HSE06-D3//r²SCAN+rVV10 gives aniline adsorbed on hydroxylated bixbyite Y2O3(111), with 3.1 bridging OH per nm² (coverage 0.52 × 10¹⁴ cm⁻², molecular state) (remark: not checked against measurements; a bond of the surface opens) an adsorption energy, defined as E(adsorbate/surface) − E(surface) − E(free adsorbate) of -1.67 eV.
ωB97M-V//r²SCAN+rVV10 gives TiCl<sub>4</sub> adsorbed on bare hexagonal La<sub>2</sub>O<sub>3</sub>(0001) (coverage 0.83 × 10¹⁴ cm⁻², molecular state) (remark: not checked against measurements) an adsorption energy, defined as E(adsorbate/surface) − E(surface) − E(free adsorbate) of -2.93 eV.